Simulation summary

Formula, Symmetry, Case, Functional, Remark, Result
Sc-Ga-Al compound Sc₂GaAl, Amm2, -, DFT (r2SCAN), the magnetic order is undecided, net spin moment 0.00 Bohr magnetons per atom
Pd-Bi compound PdBi₂, I4/mmm, -, DFT (r2SCAN), -, modulus of rigidity 13 GPa; Young's modulus 37 GPa
YFe3RhAs12, R-3, -, DFT (r2SCAN), -, ion-clamped dielectric constant (r²SCAN) 25.35
Pb₂HfGeO₆, R3m, -, DFT (r2SCAN), with spin-orbit coupling, energy above the convex hull of competing phases 68 meV/atom
Li₇MgCu₄Ge₃Si(110) surface, P-43m, -, r2SCAN+rVV10, -, surface energy σ 1.12 J/m²
silver indium selenide AgIn₆Se₇, R-3, -, DFT (PBEsol), -, atomic volume 23.5 Å^3/atom
Hf₂CN, P4/mmm, -, "r2SCAN, from the Fermi surface", -, average Drude plasma frequency 6.56 eV
Sc-Zr-Cu compound ScZrCu₂, Fm-3m, -, DFT (r2SCAN), -, atomic volume 17.1 Å^3/atom
La-Ni-Os compound La₂NiOs₃, R-3m, -, DFT (r2SCAN), -, incompressibility 167 GPa
LiTlS, R-3m, -, vdW-DF-cx, -, formation energy from the elements -0.84 eV/atom
BaTiSi2O7, P4/mbm, -, DFT (r2SCAN), -, crystal density 3.89 g/cm3; cohesive energy 6.47 eV/atom
copper palladium oxide Cu₂Pd₂O₃, I4₁/amd, "temperature: 900, bands: hse06, carriers: electrons, doping: 19", r2SCAN's bands fitted to HSE06's (with spin-orbit coupling), -, "band-gap energy of the bands employed, from HSE06 with spin-orbit coupling (SOC) 1.34 eV"